Q: What does r²SCAN+rVV10 give for a vacuum-separated HfO2 (101) slab containing 5 cation planes and constructed from the tetragonal structure (space group P42/nmc) (indexed in a 3.6 × 3.6 × 5.2 Å basis, double-sided H2O adsorption, 3 per side per 45 Å² cell) (remark: not checked against measurements)?
A: The energy of the uncleaved crystal above the bulk monoclinic phase (space group P21/c) is 127.8 meV per cation.

Q: What does r²SCAN+rVV10 give for a free-standing (111) slab of polar orthorhombic (Pca21) Hf0.5Zr0.5O2 with 5 cation layers (polar axis: c, ordering: alternate Hf and Zr planes, adsorbates: none) (remark: not checked against measurements)?
A: The energy of the uncleaved crystal above the bulk monoclinic phase (space group P21/c) is 38.7 meV per cation and the vacuum level difference between the polar faces (positive minus negative) is -1.90 eV.

Task: estimate the r²SCAN on r²SCAN+rVV10 geometries result for a free-standing (001) slab of polar orthorhombic (Pca21) ZrO2 with 12 cation layers (polar axis: c, adsorbates: none, face labels: as-cut polarization) (remark: not checked against measurements).
Answer: energy of the uncleaved crystal above the bulk monoclinic phase (space group P21/c) 50.0 meV per cation